TiSi (titanium monosilicide) [Pnma, #62], F at a vacancy trap on the Ti sublattice by RPBE on rescaled r2SCAN geometries (remark: not checked against measurements) → log10 of the vacancies per host atom needed to trap half of the F (100 °C) -20.0, log10 of the vacancies per host atom needed to trap half of the F (400 °C) -11.4, log10 of the vacancies per host atom needed to trap half of the F (800 °C) -7.4
*CH3CH2CH2CH3 → *CH3CH2CH2CH2 + *H over Ru(10-11) by harmonic transition-state theory on rev-vdW-DF2 (remark: this method missed its lab check on barriers) → log10 of the forward rate constant in s⁻¹ (200 °C) 7.7, log10 of the forward rate constant in s⁻¹ (300 °C) 8.5, log10 of the forward rate constant in s⁻¹ (400 °C) 9.0, log10 of the backward rate constant in s⁻¹ (300 °C, per site at unit coverages) 3.8, log10 of the reaction probability per collision from the gas (300 °C) -2.2
m-hafnium oxide, Rh interstitial defect (Rh_i), μ_tot(q = +3) = 0 μB, μ_tot(q = +2) = 1 μB by DD-r2SCAN (remark: a lower electronic state was found; such barriers missed their lab check, and real ones can be far lower) → Marcus capture barrier (electron capture at charge +3) 1.09 eV
gaseous ZrF(NMe2)⁻, anion of: (dimethylamido)fluorozirconium by ωB97M-V//ωB97X-D3(BJ) → ground-state spin multiplicity 2
OH-terminated α-cristobalite SiO2(101) (single silanols, 4.9 nm⁻²), ordered monolayer of the silanetriol C12H25F3O3Si (O-H* + R-Si(OH)3 → O-Si(OH)2R* + H2O, R = 12,12,12-trifluorododecyl), 2-molecule cell, 4.9 molecules/nm² by r2SCAN+rVV10 on rev-vdW-DF2 geometries (remark: this kind of calculation missed its lab check; such changes were mostly too negative; the silanes aren't cross-linked) → change in work function on coating (the step in the vacuum level, with no band bending) 2.13 eV
the gas-phase dissociative ionization e⁻ + GeMe3Et → GeMe3⁺ + C2H5 + 2 e⁻ by PBE0-D3(BJ)//ωB97X-D3(BJ) (remark: not checked against measurements) → thermochemical threshold energy at 0 K 9.42 eV
OH/H2O-terminated AlN(0001) (3:1 ratio, all surface Al atoms capped), band of the O-H stretch of OH bonded to Al (2 modes per cell), 1.0 nm² supercell by DFT (PBEsol) (remark: the slab has an unscreened polarization field) → mean length of the stretching bonds 0.973 Å
amorphous-phase Ga2O3, O atom (bonded to 3 Ga; 2.67 Å from the defect) (the higher in shift of 2 such) at an O vacancy holding two H (charge 0; as two H on metals; the missing O was bonded to 3 Ga; nearest metals Ga at 1.8 Å, Ga at 1.8 Å, Ga at 2.5 Å, Ga at 3.1 Å and Ga at 3.5 Å) by DFT (r2SCAN) (remark: not checked against measurements; a learned potential made the glass; with the core hole its sign may differ) → initial-state O 1s binding-energy shift (relative to its element's mean in the defect-free film) 0.50 eV, initial-state O 1s binding-energy shift (relative to the same atom without the defect) 0.38 eV